We ran r²SCAN on Hf₂MoGe₂ (P4/mbm) and found that its formation energy is -0.7 eV per atom.
We ran GGA-PBEsol on Fe_Cr in CrAl₃ (I4/mmm) (1-in-8 replacement) and found that its density of states within about 0.4 eV of the Fermi energy is 0.382 states/eV per atom, its spin polarization near the Fermi level is 15.80 %, its M_tot per cell is 0.185 μ_B and its maximum site-projected spin moment is 1.984 μ_B.
When a neutral Ru-on-Sc antisite (next to 1 Ga, 7 Ru and 6 Sc) in Sc4Ru3Ga (R-3m) (32-atom cell) is calculated with r²SCAN, the density of states within about 0.4 eV of the Fermi energy is 0.522 states/eV per atom.
When the TiBi₂(100) surface (Fddd) (8.6 Å thick film) is calculated with GGA-PBEsol, the specific surface energy is 0.9 J m⁻².